DFT results

| formula | system | functional | remark | WF at 7.1 per nm² [eV] | mean atoms-in-molecules (Bader) net charge per adsorbate at 7.1 per square nanometre [e] |
|---|---|---|---|---|---|
| atomic bromine adsorbed as a layer on Al-terminated Al$_3$Ti(110) | simulation cell of 1.4 nm² in the surface plane | rev-vdW-DF2 | the surface itself rearranges | 5.16 | -0.76 |